Calculated properties

At the r²SCAN with independent particles and r²SCAN's gap level, tetragonal ZrSiO4 (zirconium(IV) silicate) (I41/amd) (r2SCAN-optimized structure) shows a high-frequency dielectric constant of 3.88. Experiment gives it an electronic permittivity of 3.84 (zircon, at optical frequencies, approximate).